Computed values

Q: What does DFT (LDA) give for L12 Ag$_3$Au (remark: doubtful: it includes the strain energy of another functional's geometry)?
A: The energy of mixing from Au and Ag in the Fm-3m structure is -48.97 meV/atom.